PET-MAD-S 1.6 (machine-learned potential) predicts that CaZr5N6 in C2/m, monoclinic has a bulk modulus of 205 GPa.